{"compound": "rhombohedral AtBr₂K", "space_group": "R3̄m", "method": "HSE06", "computed energy gap [eV]": 2.45}